{"formula": "amorphous InGaZnO4 (cooled at 270 K/ps)", "case": "O atom (bonded to 2 In and 1 Ga; 3.17 Å from the defect) at an O vacancy holding one H (charge -1; as H on metal; the missing O was bonded to 2 In and 1 Ga; nearest metals In at 1.8 Å, Ga at 2.1 Å, In at 2.4 Å, In at 3.5 Å and Ga at 3.5 Å)", "xc": "DFT (r2SCAN)", "remark": "such values missed their lab check; a learned potential made the glass; it may ionize in a larger cell; metals trap two of the electrons, and in HSE06 such forms are almost never as stable as charge +1", "quadrupole coupling C_Q of ¹⁷O [MHz]": 4.62, "field-gradient asymmetry η": 0.89}
{"formula": "α-cristobalite SiO2(101) with 4.9 single silanols per nm²", "case": "reaction O-WCl4* + GeH4 → O-WHCl3* + GeH3Cl (ligand swap with a co-reactant; following O-H* + WCl5 → O-WCl4* + HCl; the grafted W is bonded to one O and one OH of the surface), 1.63 nm² cell", "xc": "r2SCAN+rVV10", "remark": "not checked against measurements", "adsorption energy before reaction (negative if bound) [eV]": -0.29, "reaction energy (from the separated reactants to the separated products) [eV]": 0.52, "reaction energy (from the separated reactants to the adsorbed products, before desorption) [eV]": 0.09, "desorption energy of the gaseous product [eV]": 0.43}